magnesium cadmium zinc telluride (MgCdZnTe3), (010) slab, thickness: approx. 9 Å, indexing: ordered cell
functional: hybrid DFT (HSE06)
ionization energy: 5.98 eV

SnGeO3 [R-3]
functional: LAK
median energy of the optical transitions: 7.699 eV

InGaSe2 [P3m1], sheet, 1 layer
functional: DFT (LDA)
mean electron mass: 0.15 m_e

KZnP [P63/mmc], (11-20) surface, 4.0 Å film
functional: HISS
calculated band gap: 2.13 eV

SrMg2P2 [P-3m1], (11-20) surface, 12.8 Å film
functional: DFT (r2SCAN)
surface energy: 0.97 J/m2

Ga5AlPSb5 [P1], neutral interstitial Li (Li(i)), 24-atom supercell, elemental reference states
functional: MACE-MPA-0 (machine-learned potential)
defect formation energy: -0.45 eV

calcium lanthanum titanium oxide (CaLa3Ti4O12) [Pm]
functional: r²SCAN+D3(BJ)-ATM
density of states within about 0.4 eV of the Fermi level: 0.397 states/eV per atom

Ca-Ag-Zn compound Ca2Ag6Zn [P-3m1]
functional: DFT (r2SCAN)
volume: 20.5 Å³/atom

VWGeSi3 [P4mm]
functional: DFT (PBEsol)
volume: 13.3 Å³/atom

Ga2PSb [C2/m], (0 1 0) surface, 7.3-Å-thick slab
functional: DFT (PBEsol)
remark: doubtful
density of states within about 0.2 eV of the Fermi level: 0.378 states/eV per atom

W3MoS4Se2Te2 [P3m1], As dopant on a S site (AsS) (site 4 of 4), on 1 of 16 sublattice sites
functional: r²SCAN+D3(BJ)
substitution energy: 1.69 eV

Ti-Mo-Zn compound Ti5MoZn4 [P4/mmm], (1 1 0) surface, 8.9-Å-thick slab
functional: HISS
work function: 4.44 eV

Zr-Pt-Cu-Ag compound Zr2Pt12CuAg [I4/mmm]
functional: PET-OMAD-S (machine-learned potential)
transverse speed of sound in a polycrystal: 2.174 km/s
elastic Debye temperature: 292.3 K

barium zinc chloride (BaZnCl4) [Pbcn], neutral Cl interstitial (Cl(i)), calculated in a cell of 24 atoms
functional: DFT (r2SCAN)
largest shift of a host atom: 2.075 Å

Sc5Ge3 [P63/mcm], Lu substituting for Sc (8-fold site), 1 in 20
functional: PET-OMat-S (machine-learned potential)
substitution energy: 0.27 eV

AcZn2PN4 [I-42m], C dopant on a N site (CN), on 1 of 16 sublattice sites
functional: HISS
remark: doubtful
calculated widest gap near the Fermi level: 1.948 eV

AlSiP3 [Pnma]
functional: hybrid DFT (HSE06)
calculated band gap: 0.87 eV

Sc3Al2As3Se3 [Pmm2]
functional: RS-DDH
calculated band gap: 2.19 eV

Ga2Al2N3As [Cm]
functional: hybrid DFT (HSE06)
density of states within about 0.4 eV of the Fermi level: 0.030 states/eV per atom

In4Al3As4Sb3 [Imm2], neutral As vacancy (site 3 of 4), 28-atom cell, from the pure elements
functional: DFT (PBEsol)
remark: doubtful
defect formation energy: 2.05 eV

magnesium beryllium selenide (MgBeSe2) [Cm], (0 1 0) surface, 7.7-Å-thick slab
functional: hybrid DFT (HSE06)
mean distance to the nearest neighbour: 2.271 Å
distance between the film's outermost nuclei: 6.464 Å
shortest distance between two atoms: 2.144 Å

V-Au compound VAu3 [P4/nmm], (1 0 0) surface, 6.2-Å-thick slab
functional: r²SCAN+SOC
remark: doubtful: it includes the strain energy of another functional's geometry
surface energy: 1.27 J/m2

Mn-Ni-Ga compound MnNi3Ga2 [P-3m1]
functional: DFT (LDA)
remark: doubtful: it includes the strain energy of another functional's geometry
energy of formation: -0.26 eV/atom

BaCuBi [P63/mmc], Ge substituting for Bi, 1 in 8
functional: hybrid DFT (HSE06)
substitution energy: 1.10 eV

Ca-Zn-Sn compound Ca6Zn5Sn [Immm], neutral vacancy on the Ca sublattice (VCa) (next to 6 Ca, 2 Sn and 6 Zn), 24-atom supercell, elemental reference states
functional: hybrid DFT (HSE06)
remark: doubtful: it includes the strain energy of another functional's geometry
defect formation energy: 1.27 eV

ZrNbNO3 [P21]
functional: hybrid DFT (HSE06)
calculated smallest direct gap: 3.927 eV

barium gold oxide (Ba5Au2O8) [I4/mmm], neutral vacancy on the O sublattice (VO), 30-atom supercell, elemental reference states
functional: MACE-MPA-0 (machine-learned potential)
defect formation energy: 2.42 eV

cadmium zinc sulfide (CdZn2S3) [P31m]
functional: DFT (PBEsol)
energy of formation: -0.75 eV/atom

calcium magnesium tin oxide (CaMgSn2O6) [R3]
functional: rigid-ion Morse (force field)
volume: 12.4 Å³/atom

Sn5Pb3S2Se2Te4 [I4mm]
functional: DFT (r2SCAN)
remark: doubtful: it includes the strain energy of another functional's geometry
energy of formation: -0.39 eV/atom

Sr-Ir-In compound SrIr2In2 [P4/nmm], (1 0 0) surface, 6.7-Å-thick slab
functional: HSEsol
density of states within about 0.2 eV of the Fermi level: 0.422 states/eV per atom

yttrium scandium oxide (YScO4) [Cm], (0 1 0) surface, 7.1-Å-thick slab
functional: HISS
ionization energy: 5.91 eV